compound	symmetry	method	theoretical band gap [eV]
Zn$_2$SnSe$_4$	I-42m	r²SCAN	1.47
Sc4ZrN5	Immm	r²SCAN	0.00
La3ZnRhS7	P63	HSE	1.90
thortveitite-type In$_2$Si$_2$O$_7$	-	HSE	4.77